First-principles data

With DFT-r2SCAN, we obtain for NaAuCdSiS2Se2 in P1 a lowest optical phonon frequency at Γ (imaginary shown as negative) of 46.09 cm^-1, a mean clamped-ion dielectric constant of 5.711 and a long-wavelength refractive index n_∞ averaged over polarisation directions of 2.390. Calculations on VIr2Rh in P4/mmm with DFT-PBEsol yield a Debye temperature derived from elastic moduli of 502.4 K. Calculations on V5Si in R-3m with DFT-PBEsol (remark: doubtful: the cells may differ in a second way, such as a distortion that only some of them made, so their differences needn't come from the stated change) yield a lowest optical phonon frequency at Γ (imaginary shown as negative) of 119.2 cm^-1. Calculations on ZnIn3SbTe4 in P1 with DFT-PBEsol yield a heat of formation of -0.26 eV per atom.